Computed values

C2V3(010) slab (#63), 18.6 Å film by HSE06 -> density of states within about 0.2 eV of the Fermi energy 0.357 states/eV per atom
Pt3Zn2 (P4/mmm) by HSE06 -> density of states within about 0.2 eV of the Fermi energy 0.297 states/eV per atom